First-principles data

W2In2PGe [Amm2] by PET-OMAD-S (machine-learned potential) (remark: doubtful: it includes the strain energy of another functional's geometry) → enthalpy of formation 0.03 eV per atom
MgCuPCl [Pmm2, no. 25], under 6 GPa pressure by PBE+D3 → calculated bandgap 0.00 eV